According to HSE06, W_Mo in freestanding 1L MoS2 (2H phase, biaxial strain ε = −2%) has a most stable charge with Fermi level in mid gap of 0.00 e and an only stable charge of 0.00 e.